Calculated properties

| Formula | Space group | System | measured | Method | Remark | Result |
|---|---|---|---|---|---|---|
| Ge (110) [Fd-3m] covered by Ca2SiO4 (100) [Pnma] | - | - | - | r2SCAN+rVV10 with HSE06 band edges | - | valence band lineup (Ca2SiO4 measured from Ge) -3.25 eV; conduction band lineup (Ca2SiO4 measured from Ge) 2.01 eV |
| NdOCl (001) [P4/nmm] covered by HgI2 (001) [P4_2/nmc] | - | - | - | r2SCAN+rVV10 with HSE06 band edges | 4f levels left out | valence band lineup (HgI2 measured from NdOCl) 1.55 eV; conduction band lineup (HgI2 measured from NdOCl) -2.62 eV |
| Sb(0001) on AlF3(11−20) (rhombohedral trifluoride structure) | - | - | - | r2SCAN+rVV10 | this method failed a lab check: a work of adhesion's change between two substrates | W_sep 0.210 J/m2; adhesion energy Wad (capped at twice the metal's surface energy) 0.214 J/m2; contact angle θ 107 deg |
| HoHg (110) [Pm-3m]/Bi2Se3 (0001) [R-3m] interface | - | - | - | r2SCAN+rVV10 | - | shortest nearest-neighbour distance across the interface 2.72 angstrom; interface dipole barrier -0.941 eV |
| CaFI/MgPSe3 bilayer | - | - | - | r2SCAN+rVV10 with HSE06 band edges | this method failed a lab check: barrier for holes | valence band lineup (MgPSe3 measured from CaFI) 0.450 eV |
| Pt3Te4 (0001) [R-3m]/Ba2Nb5O9 (001) [P4/mmm] interface | - | - | - | r2SCAN+rVV10 | - | W_sep 1.12 J/m2; shortest nearest-neighbour distance across the interface 3.36 angstrom; contact potential 2.84 eV |
| CaEuAgSi3 | Fmmm | (111) surface | - | r²SCAN | - | γ_surf 0.90 J/m2 |
| Hf2N2S (0001) [P-3m1]/MgS (100) [Fm-3m] interface, coincidence cell 2 | - | - | - | r2SCAN+rVV10 | - | W_sep 0.556 J/m2; shortest nearest-neighbour distance across the interface 2.27 angstrom; interface dipole barrier 0.543 eV |
| GaSe (0001) [P6_3/mmc] covered by CaHBr (001) [P4/nmm] | - | - | - | r2SCAN+rVV10 with HSE06 band edges | - | valence band lineup (CaHBr measured from GaSe) -1.98 eV; conduction band lineup (CaHBr measured from GaSe) 1.38 eV |
| Os on Si(110) | - | - | Os on Si: Schottky barrier for electrons = 0.7 eV (300 K, n-type) | r2SCAN with HSE06 band edges | - | n-type Schottky barrier 0.267 eV; p-type Schottky barrier 0.852 eV |
| F-43m InAs(110) on Pnma MgB4(101), fit 2 | - | - | - | r2SCAN+rVV10 with HSE06 band edges | - | valence band lineup (InAs measured from MgB4) -0.806 eV; conduction band lineup (InAs measured from MgB4) -1.19 eV |
| Mo0.5W0.5Te2 on MoSeS | - | - | - | r2SCAN+rVV10 | - | interfacial binding energy (Eb) 17.7 meV/Å^2; d_int 3.61 angstrom; interfacial dipole step ΔV -0.155 eV |